amorphous SiO2 with 4.1 OH per nm², band of the Si-O stretch of OH bonded to Si (mixed with the bend of OH bonded to Si; motion of the slab's own bonds; the higher in wavenumber of 2 such; one mode per cell) at the reacting site before the step O-H* + SiMe3(OEt) → O-SiMe2(OEt)* + CH4, 1.5 nm² cell
functional: r²SCAN+rVV10
remark: such values missed their lab check in r2SCAN+rVV10; one small patch, and a learned potential made the glass
harmonic wavenumber: 1063 cm-1